hafnium oxide (Pca2_1), substitutional aluminum on the hafnium site complexed with substitutional tantalum on the hafnium site (Al(Hf)–Ta(Hf)), charge +1, spin 1/2, about C1 symmetry, nucleus: Hf with 7 O at 2.02 to 2.46 Å, 2.46 Å from the atom with the most spin; DD-PBE0 on HSE06 geometries (remark: the electron may be partly the host's own); net spin on the atom (in its Voronoi cell): -0.006 electrons
hexagonal La2O3 (P-3m1), Y on La's site, charge -1, spin 1/2, about Cs symmetry, nucleus: La with 7 O at 2.32 to 2.75 Å, 3.87 Å from the atom with the most spin; DD-PBE0 on HSE06 geometries (remark: the defect's images may have set the spin's place); net spin on the atom (in its Voronoi cell): 0.006 electrons
alpha-Al2O3 (R-3c), Pt on Al's site, charge -2, spin 1/2, about C1 symmetry, nucleus: Pt with 3 O at 2.01 to 2.12 Å, part of the defect and with the most spin; r2SCAN on HSE06 geometries (remark: this charge is never the stable one); net spin on the atom (in its Voronoi cell): 0.703 electrons
germanium-I, bismuth–vacancy pair (Bi(Ge)–Va(Ge)), at the measured lattice, charge 0, spin 1/2, about Cs symmetry, nucleus: Ge with 4 Ge at 2.45 to 2.46 Å, 4.18 Å from the atom with the most spin, mean of 2 alike; PBEsol on HSE06 geometries (remark: probably depends on the cell's size; sensitive to the k-mesh); net spin on the atom (in its Voronoi cell): 0.025 electrons
4H-SiC (P63mc), interstitial Rh, 4H polytype, charge 0, spin 1/2, about C1 symmetry, nucleus: C with 4 Si at 1.86 to 1.89 Å, 2.74 Å from the atom with the most spin; r2SCAN on HSE06 geometries; net spin on the atom (in its Voronoi cell): 0.025 electrons
ordered Hf0.5Zr0.5O2 (Pc), substitutional fluorine on the oxygen site complexed with substitutional lanthanum on the hafnium site (F(O)–La(Hf)), polar orthorhombic phase, Hf and Zr in alternate (001) planes, charge -1, spin 1/2, on the O site with 1 Hf and 2 Zr at a mean 2.11 Å, about C1 symmetry, nucleus: Zr with 6 O at 2.10 to 2.40 Å and 1 F at 2.16 Å, with the most spin; DD-PBE0 on HSE06 geometries; net spin on the atom (in its Voronoi cell): 0.413 electrons
cubic yttrium oxide (Ia-3), substitutional nitrogen on the oxygen site complexed with substitutional silicon on the yttrium site (N(O)–Si(Y)), charge -1, spin 1/2, on the Y site with 6 O at a mean 2.28 Å, about C1 symmetry, nucleus: Si with 3 O at 1.69 to 1.73 Å and 1 N at 1.74 Å, part of the defect, 3.77 Å from the atom with the most spin; r2SCAN on HSE06 geometries (remark: this charge is never the stable one); net spin on the atom (in its Voronoi cell): 0.005 electrons
zinc-blende gallium arsenide, substitutional selenium on the arsenic site complexed with a vacant gallium site (Se(As)–Va(Ga)), charge -1, spin 1/2, about Cs symmetry, nucleus: As with 4 Ga at 2.45 to 2.47 Å, 4.15 Å from the atom with the most spin, mean of 2 alike; r2SCAN on HSE06 geometries (remark: probably depends on the cell's size); net spin on the atom (in its Voronoi cell): 0.026 electrons
zinc-blende GaP (F-43m), Cr on Ga's site, charge -2, spin 5/2, about Td symmetry, nucleus: P with 3 Ga at 2.31 Å and 1 Cr at 2.40 Å, 2.4 Å from the atom with the most spin, mean of 4 alike; DFT-HSE06; net spin on the atom (in its Voronoi cell): 0.038 electrons; net s spin on the atom (in its PAW sphere): -0.010 electrons; net p spin on the atom (in its PAW sphere): -0.041 electrons; net d spin on the atom (in its PAW sphere): 0.022 electrons
diamond cubic silicon (Fd-3m), substitutional gallium dopant complexed with a nickel interstitial (Ga(Si)–Ni(i)), charge 0, spin 1/2, about Cs symmetry, nucleus: Ga with 4 Si at 2.36 to 2.55 Å and 1 Ni at 2.37 Å, part of the defect, 2.37 Å from the atom with the most spin; DD-PBE0 on HSE06 geometries; net spin on the atom (in its Voronoi cell): 0.100 electrons
monoclinic ZrO2 (P21/c), N on O's site next to N on O's site, charge -1, spin 1/2, on the O site with 4 Zr at a mean 2.21 Å and the O site with 4 Zr at a mean 2.21 Å, about Ci symmetry, nucleus: Zr with 5 O at 2.07 to 2.30 Å and 2 N at 2.12 to 2.26 Å, 2.12 Å from the atom with the most spin, mean of 2 alike; DFT-HSE06 (remark: this charge is never the stable one); net spin on the atom (in its Voronoi cell): 0.000 electrons; net s spin on the atom (in its PAW sphere): -0.002 electrons; net p spin on the atom (in its PAW sphere): 0.001 electrons; net d spin on the atom (in its PAW sphere): -0.002 electrons; net f spin on the atom (in its PAW sphere): 0.001 electrons
wurtzite aluminum nitride (P6_3mc), substitutional scandium on the aluminum site complexed with substitutional zirconium on the aluminum site (Sc(Al)–Zr(Al)), charge -1, spin 1, about Cs symmetry, nucleus: Al with 4 N at 1.83 to 1.90 Å, 3.24 Å from the atom with the most spin, mean of 2 alike; DD-PBE0 on HSE06 geometries; net spin on the atom (in its Voronoi cell): 0.011 electrons
zircon-type hafnium silicate, substitutional tin on the hafnium site (Sn(Hf)), charge -1, spin 1/2, about D2d symmetry, nucleus: Si with 4 O at 1.61 to 1.63 Å, 3.02 Å from the atom with the most spin, mean of 2 alike; PBEsol on HSE06 geometries (remark: this charge is never the stable one); net spin on the atom (in its Voronoi cell): 0.004 electrons
beta-silicon nitride (P6_3/m), substitutional boron on the silicon site complexed with substitutional titanium on the silicon site (B(Si)–Ti(Si)), charge 0, spin 1/2, about Cs symmetry, nucleus: Si with 4 N at 1.73 to 1.74 Å, 3.36 Å from the atom with the most spin, mean of 2 alike; r2SCAN on HSE06 geometries; net spin on the atom (in its Voronoi cell): 0.000 electrons
wurtzite gallium nitride (P6_3mc), substitutional lithium on the gallium site complexed with substitutional manganese on the gallium site (Li(Ga)–Mn(Ga)), charge +1, spin 1/2, about Cs symmetry, nucleus: Mn with 4 N at 1.72 to 1.83 Å, part of the defect and with the most spin; DD-PBE0 on HSE06 geometries (remark: the ground state is unsure; may not be the lowest state of this charge; may be spin-contaminated); net spin on the atom (in its Voronoi cell): 2.043 electrons
diamond (carbon), substitutional boron dopant complexed with a substitutional tin dopant (B(C)–Sn(C)), charge 0, spin 1/2, about C3v symmetry, nucleus: Sn with 6 C at 1.89 to 2.56 Å and 1 B at 1.94 Å, part of the defect, 1.94 Å from the atom with the most spin; DFT-HSE06; net spin on the atom (in its Voronoi cell): 0.160 electrons; net s spin on the atom (in its PAW sphere): 0.031 electrons; net p spin on the atom (in its PAW sphere): 0.230 electrons; net d spin on the atom (in its PAW sphere): 0.025 electrons; net f spin on the atom (in its PAW sphere): 0.005 electrons
sinoite (disilicon dinitride oxide), substitutional aluminum on the silicon site complexed with oxygen on the nitrogen site (Al(Si)–O(N)), charge +1, spin 1/2, about C1 symmetry, nucleus: Si with 1 O at 1.61 Å and 3 N at 1.70 to 1.78 Å, 1.78 Å from the atom with the most spin; r2SCAN on HSE06 geometries; net spin on the atom (in its Voronoi cell): -0.006 electrons